Calculated properties

When a Si dangling bond (backed by two N and one O) with B in place of the Si near the interface of Si4O5N2 on Si(001) (4.1 Å into the amorphous Si4O5N2 from interface 1) is calculated with HISS (remark: one site in one model; not checked against measurements), the passivation reaction energy (negative if exothermic) exchanging atoms with α-rhombohedral B and Si (Fermi level at mid-gap of Si) is -0.83 eV. When a Si dangling bond (backed by two Si and one O) with B in place of the Si near the interface of HfO2 on Si(001) (d = 0.6 Å into Si, interface 2: lower Si(001)/HfO2) is calculated with r2SCAN meta-GGA (remark: one site in one model; not checked against measurements), the passivation reaction energy (negative if exothermic) exchanging atoms with α-rhombohedral B and Si (Fermi level at mid-gap of Si) is -0.35 eV.